Formula  System  Theory  Remark  Isotropic C-13 hyperfine coupling of the atom with the largest spin density, charge state -1 [MHz]
V_Si near the interface of SiO2 on the 4H polytype of SiC, (1-100) face  1.1 Å into the 4H-SiC from interface 2, at a site bonded to 3 C + 1 O  HSE06  one site in one model; its rebonding leaves an atom further out short of a bond; a broken-symmetry spin state; this method missed its lab check  92.3